Computed values

## cubic ErNi4Ag in F-43m, biaxially strained by -0.5% in the (001) plane
DFT (r2SCAN) results
largest spin moment on one atom: 2.857 μB
mean in-plane stress, positive in tension: -1.185 GPa

## InGaS2, isolated sheet
PET-OMat-S (machine-learned potential) results
lowest optical phonon at the zone centre (negative if imaginary): 44.98 cm⁻¹